Compound, Space group, Case, Method, Remark, Result
an adlayer of atomic P on Cu(111), -, 0.9 nm² cell, rev-vdW-DF2, -, work function (8.9 per nm²) 5.13 eV; mean Bader charge per adsorbate (8.9 per nm²) -0.14 e; work function (11.1 per nm²) 5.03 eV; mean Bader charge per adsorbate (11.1 per nm²) -0.12 e; work function (13.3 per nm²) 4.97 eV; mean Bader charge per adsorbate (13.3 per nm²) -0.10 e
adlayer of Me-amd on Ru/Si-terminated CsCl-type RuSi(110), -, "0.97 nm² cell, Me-amd: N,N'-dimethylacetamidinate", rev-vdW-DF2, -, work function (4.1 per nm²) 2.43 eV; mean Bader charge per adsorbate (4.1 per nm²) -0.60 e
NiSi2, Fm-3m, "free-standing 1.34 nm diameter [110] nanowire, 41 atoms per repeat, as Ni14Si27", DFT-r2SCAN, this method missed its lab check on elements' work functions, work function 4.71 eV
orthorhombic NiSi (nickel monosilicide), "Pnma, orthorhombic", "freestanding [001]-oriented nanowire, 1.07 nm in diameter,, 42-atom Ni21Si21 repeat unit", RPBE on rescaled r2SCAN geometries, this method missed its lab check on elements' work functions; partly reconstructed from the ideal cut, work function 4.45 eV